Calculations on the gas-phase reaction Ir(EtCp)(CO)2 → Ir(EtCp)(CO) + CO with r²SCAN+rVV10//PBE0-D3(BJ) (remark: not checked against measurements; a ground state's spin is unsure) yield a reaction enthalpy ΔrH at T = 298 K of 297.3 kJ mol⁻¹.